According to DD-r²SCAN, Be on Si's site next to Ti on Si's site in 4H-SiC [P63mc] (in its lowest form at each charge) (remark: not checked against measurements) has a (−/2−) defect level above the top of the valence band of 1.27 eV, a pressure coefficient of ε(-1/-2) − E$_V$ of -3 meV/GPa and a pressure coefficient of the energy separation from the (-1/-2) level up to the CBM of 6 meV/GPa.
According to hybrid DFT (HSE06), substitutional Se on the S site in a freestanding puckered GeS monolayer (remark: the defect holds the carrier little better than the perfect sheet does; one charge is never the lowest in HSE06 (negative U); such values missed their lab check) has a (0/−) defect level above the top of the valence band of 2.75 eV, a (0/−) defect level below the bottom of the conduction band of -0.30 eV and a defect level ε(0/-1) with respect to the vacuum level of -2.84 eV.
At the rev-vdW-DF2 level, Ga on Sn's site beside a vacancy of S in free-standing monolayer 1T-SnS2 (remark: such values missed their lab check) shows a (2+/+) defect level above the top of the valence band of -0.88 eV, a (2+/+) defect level below the bottom of the conduction band of 2.36 eV, a defect level ε(+2/+1) with respect to the vacuum level of -7.82 eV, a (+/0) defect level above the top of the valence band of 1.09 eV, a (+/0) defect level below the bottom of the conduction band of 0.40 eV and a defect level ε(+1/0) with respect to the vacuum level of -5.86 eV.
According to hybrid DFT (HSE06), antimony at a substitutional site next to tellurium at a substitutional site in Si (net spin 0 μB at charge +3 and 1 μB at charge +2) (remark: the pair isn't bound at some charges) has a (3+/2+) defect level above the top of the valence band of 0.07 eV and a (3+/2+) defect level below the bottom of the conduction band of 1.07 eV.
According to DD-PBE0 on r²SCAN geometries, amorphous Na$_2$Si$_2$O$_5$ with one added Rh atom (mean over cells' lowest sites) (remark: not checked against measurements; a learned potential made the glass) has a (3+/2+) defect level above the top of the valence band of 1.92 eV, a (2+/+) defect level above the top of the valence band of 4.21 eV and a (+/−) defect level above the top of the valence band of 5.69 eV.
According to hybrid DFT (HSE06), an aluminum-on-hafnium substitution next to an aluminum-on-hafnium substitution in m-HfO$_2$ (net spin 0 μB at charge 0 and 1 μB at charge -1, in a metastable form at charge -1) (remark: one charge is never the lowest (negative U)) has a (0/−) defect level above the top of the valence band of 2.41 eV and a (0/−) defect level below the bottom of the conduction band of 3.31 eV.
At the r²SCAN with HSE06 band edges level, a boron-on-lanthanum substitution in rhombohedral LaAlO$_3$ (remark: r2SCAN misplaces the host's 4f levels; a lower state may be missing; the host's gap may be too narrow) shows a (0/2−) defect level above the top of the valence band of 4.89 eV and a (0/2−) defect level below the bottom of the conduction band of 0.42 eV.
At the DD-r²SCAN level, a nickel-on-boron substitution in zincblende BAs (in its lowest form at each charge) (remark: not checked against measurements) shows a (−/2−) defect level above the top of the valence band of 1.67 eV, a pressure coefficient of ε(-1/-2) − E$_V$ of -3 meV/GPa and a pressure coefficient of the energy separation from the (-1/-2) level up to the CBM of -3 meV/GPa.
At the DFT (r2SCAN) level, a gallium-on-silicon substitution next to a sulfur-on-oxygen substitution in alpha-quartz SiO$_2$ [P3$_2$21, No. 154] (in its lowest form at each charge) (remark: not checked against measurements) shows a (+/0) defect level above the top of the valence band of 1.16 eV.
According to hybrid DFT (HSE06), Rh on In's site in ZnInGaO4 [R3m] (remark: less sure for a partly filled d or f shell; a charge may not be stable; the host's gap may be too narrow) has a (2+/+) defect level above the top of the valence band of 0.15 eV.
According to hybrid DFT (HSE06), 2H-MoS$_2$ (monolayer, free-standing), defect: CH$_3$_S (remark: the same atoms are lower as another defect; a charge is only barely stable; such values missed their lab check) has a (0/−) defect level above the top of the valence band of 2.09 eV, a (0/−) defect level below the bottom of the conduction band of 0.13 eV and a defect level ε(0/-1) with respect to the vacuum level of -4.29 eV.
At the DD-RSH-CAM level, an interstitial nitrogen atom in ordered Ga$_{0.25}$Al$_{0.75}$P [P$\bar{4}$3m, No. 215] (an ordered alloy) (remark: a lower state may be missing; this method missed its lab check) shows a (+/0) defect level above the top of the valence band of 0.47 eV, a (+/0) defect level below the bottom of the conduction band of 1.98 eV, a (0/−) defect level above the top of the valence band of 1.60 eV and a (0/−) defect level below the bottom of the conduction band of 0.85 eV.
At the r²SCAN+rVV10+SOC level, free-standing Janus MoSSe ML (2H) containing Cr at one Mo site (remark: such values missed their lab check) shows a (+/0) defect level above the top of the valence band of -0.29 eV, a (+/0) defect level below the bottom of the conduction band of 1.89 eV, a defect level ε(+1/0) with respect to the vacuum level of -6.11 eV, a (0/−) defect level above the top of the valence band of 1.47 eV, a (0/−) defect level below the bottom of the conduction band of 0.13 eV and a defect level ε(0/-1) with respect to the vacuum level of -4.35 eV.
At the r²SCAN with HSE06 band edges level, C on O's site in β-Ga2O3 [C2/m] (on the 4i site with 3 Ga neighbours at a mean 1.87 Å) (remark: an unsure finite-size correction; the host's gap may be too narrow) shows a (6+/4+) defect level above the top of the valence band of 1.51 eV and a (6+/4+) defect level below the bottom of the conduction band of 2.69 eV.
At the DD-PBE0 on r²SCAN geometries level, an extra Ir atom in amorphous Ta3N5 (mean over cells' lowest sites) (remark: not checked against measurements; a learned potential made the glass; charge or spin leaves the guest in some cells; a charge between them is left out, as it didn't stay on the guest) shows a (+/−) defect level above the top of the valence band of 1.62 eV.
According to hybrid DFT (HSE06), a gallium-on-aluminum substitution next to a zirconium-on-aluminum substitution in sapphire (Al$_2$O$_3$) (in its lowest form at each charge) (remark: not checked against measurements) has a (+/−) defect level above the top of the valence band of 6.11 eV, a pressure coefficient of ε(+1/-1) − E$_V$ of 26 meV/GPa and a pressure coefficient of the energy separation from the (+1/-1) level up to the CBM of 25 meV/GPa.